Simulation summary

strontium palladium arsenide Sr$_{3}$Pd$_{2}$As$_{2}$ [Immm, No. 71], (001) surface plane; r2SCAN meta-GGA; work function: 2.01 eV
Pt$_{3}$Ag on Pt(111); VASP (RPBE); d-band center: -1.94 eV; lowest swap energy with the first subsurface layer: 0.05 eV; overpotential η of oxygen reduction: 0.813 V
LiSiBO$_{4}$ [C222$_{1}$, No. 20]; r2SCAN meta-GGA; calculated energy band gap: 7.15 eV
MoTe2: monolayer MoTe2 with 1 N, 1 O and 1 H added, and 1 Mo removed, structure 897146; r2SCAN meta-GGA; energy difference ΔE with respect to the starting configuration: 0.79 eV
Pt3Co/Ir(111) at +2% strain; our DFT code (PBE); d-band center: -2.57 eV; lowest swap energy with the first subsurface layer: -0.11 eV; deviation of OH above the scaling line: 0.07 eV; overpotential η of oxygen reduction: 1.05 V; HER overpotential η$_{HER}$: 0.26 V
H$_{2}$N–Si–CH$_{2}$–Si(O)–H surface dimer under +1.5% strain; DFT (PBE); strain plus steric repulsion energy: 0.99 eV per dimer
sulvanite-type Cu$_{3}$TaS$_{4}$ [P-43m, No. 215]; HSE06 hybrid DFT; calculated direct gap E$_{g}$^dir: 3.44 eV
thulium rhodium antimonide TmRhSb [Pnma, No. 62]; DFT (PBEsol); E$_{form}$: -1.01 eV/atom
zinc sulfide ZnS$_{2}$ [Pa-3, No. 205]; r2SCAN meta-GGA; clamped-ion permittivity ε$_{∞}$ computed with the r2SCAN functional: 7.54
(100)-oriented TmNi4In surface [F-43m]; RPBE (remark: on (100), nearest to Ni); dissociative adsorption barrier of gas-phase CO (RPBE): 0.17 eV; dissociation barrier of adsorbed CO (RPBE): 1.82 eV; CO dissociation TS energy (RPBE): 0.17 eV; DFT-RPBE energy of side-by-side CO dissociation products: -0.94 eV
NaSb(BO$_{3}$)$_{2}$ [R-3, No. 148]; r2SCAN meta-GGA; E$_{form}$: -2.21 eV/atom
SiO2: α-quartz with 1 F, 2 Ge and 2 O added, and 2 Si removed, in charge state −1, structure 1c4a4f; r2SCAN meta-GGA; energy difference ΔE with respect to the starting configuration: -3.11 eV
ThMg2 [Fd-3m], (110) surface; DFT (PBE); surface energy per unit area: 0.99 J m⁻²
GdSBr [Pmmn, No. 59]; r²SCAN+rVV10; exfoliation energy per unit area: 13.2 meV Å⁻²
Cs3ScICl5 [Cc]; r²SCAN+rVV10; calculated energy band gap: 3.77 eV
Li3OCl [P4/nmm]; optB86b-vdW; mean atomic volume: 12.4 Å³ per atom